Calculated properties

Task: estimate the r2SCAN result for a regular Si-O bond near the interface of SiO2 on GaN(1-100) (1.3 Å into the amorphous SiO2 from interface 1, total charge 0, reaction: Si-O + HF → Si-F + H-O) (remark: one path at one site in one model; not checked against measurements).
Answer: energy of the initial state relative to the neutral site alone and HF in the gas -0.04 eV, energy of the transition state relative to the neutral site alone and HF in the gas 1.61 eV and energy of the final state relative to the neutral site alone and HF in the gas 0.86 eV